Simulation summary

Task: estimate the a learned potential (on structures that it relaxed and DFT didn't) result for MoVFeO₇ (#2) (ion: Cu, by: interstitial, directions: 1).
Answer: E_m (Cu_i, lowest-barrier path, MLIP) 1.157 eV

Task: estimate the a learned potential (on structures that it relaxed and DFT didn't) result for V₃Mn₂O₈ (#12) (ion: Cu, by: interstitial, directions: 1).
Answer: E_m (Cu_i, lowest-barrier path, MLIP) 0.164 eV

Task: estimate the a learned potential (on structures that it relaxed and DFT didn't) result for MoMg₃O₆ (#148) (ion: Cu, by: interstitial, directions: 1).
Answer: E_m (Cu_i, lowest-barrier path, MLIP) 0.665 eV

Task: estimate the a learned potential (on structures that it relaxed and DFT didn't) result for NiGeTeO₆ (#163) (ion: Cu, by: interstitial, directions: 1).
Answer: E_m (Cu_i, lowest-barrier path, MLIP) 0.278 eV

Task: estimate the a learned potential (on structures that it relaxed and DFT didn't) result for pyrochlore In₂Mn₂O₇ (ion: Cu, by: interstitial, directions: 1).
Answer: E_m (Cu_i, lowest-barrier path, MLIP) 1.391 eV

Task: estimate the a learned potential (on structures that it relaxed and DFT didn't) result for Zr₄YN₆ (#63) (ion: Cu, by: interstitial, directions: 1).
Answer: E_m (Cu_i, lowest-barrier path, MLIP) 3.86 eV

Q: What does a learned potential (on structures that it relaxed and DFT didn't) give for spinel iron orthogermanate (ion: Cu, by: interstitial, directions: 1)?
A: The E_m (Cu_i, lowest-barrier path, MLIP) is 0.117 eV.

Q: What does a learned potential (on structures that it relaxed and DFT didn't) give for V₂SiO₅ (#141) (ion: Cu, by: interstitial, directions: 1)?
A: The E_m (Cu_i, lowest-barrier path, MLIP) is 1.303 eV.

Q: What does a learned potential (on structures that it relaxed and DFT didn't) give for Ti2VO5 (C2/c) (ion: Cu, by: interstitial, directions: 1)?
A: The E_m (Cu_i, lowest-barrier path, MLIP) is 0.668 eV.

Q: What does a learned potential (on structures that it relaxed and DFT didn't) give for Ga2AlN3 (Imm2) (ion: Cu, by: interstitial, directions: 1)?
A: The E_m (Cu_i, lowest-barrier path, MLIP) is 1.638 eV.

Q: What does a learned potential (on structures that it relaxed and DFT didn't) give for monoclinic ferric arsenate (ion: Cu, by: interstitial, directions: 1)?
A: The E_m (Cu_i, lowest-barrier path, MLIP) is 0.673 eV.

Task: estimate the a learned potential (on structures that it relaxed and DFT didn't) result for ordered MgTe₀.₅Se₀.₅ (#160) (ion: Cu, by: interstitial, directions: 1).
Answer: E_m (Cu_i, lowest-barrier path, MLIP) 0.63 eV